First-principles data

We ran DFT-LDA on Ca2Co4Si2GeSb (space group Amm2) (remark: doubtful: it includes the strain energy of another functional's geometry) and found that its mixing energy relative to CaCo2SiGe and CaCo2SiSb in the I4mm structure is 10.75 meV atom⁻¹.

When Li2GeS3 (lithium metathiogermanate) (space group Imm2) is calculated with HSE06 hybrid DFT, the volume is 20.1 Å³/atom.

We ran r2SCAN meta-GGA on La4Mg3Ga (space group R-3m) (at 2 GPa) and found that its volume strain ε_V is -4.784 %.

When CdZn2O3 (space group P31m) is calculated with GGA-PBEsol, the E_f is -1.29 eV/atom.